| formula | space group | functional | result |
|---|---|---|---|
| Cs3Na2GeAs3 | P-62m | r2SCAN+rVV10 | ρ 3.91 g/cm³; E_hull (compound itself excluded from the hull) 34 meV/atom; energy of cohesion 2.52 eV/atom |
| Li3PdPt2 intermetallic | P-3m1 | r2SCAN | ρ 10.52 g/cm³; E_hull (compound itself excluded from the hull) 8 meV/atom; energy of cohesion 3.92 eV/atom; DOS(EF) 0.29 per eV per atom |